First-principles data

Within ωB97X-D3(BJ), the product complex of the gas-phase protolysis Pt(CH2CHCH2)2 + CH3C(O)OH → Pt(CH2CHCH2)(CH3C(O)O) + CH3CHCH2 (spin singlet) is found to have a Pt-C bond length (bond that breaks during the reaction) of 2.17 angstrom, a Mayer bond order of the Pt–C bond broken in the reaction of 1.12, a H-O bond length (bond that breaks during the reaction) of 3.39 angstrom, a Mayer bond order of the H–O bond broken in the reaction of 0.00, a platinum–oxygen distance for the bond that the reaction forms of 2.09 angstrom and a Pt–O Mayer BO (bond made in the reaction) of 0.57.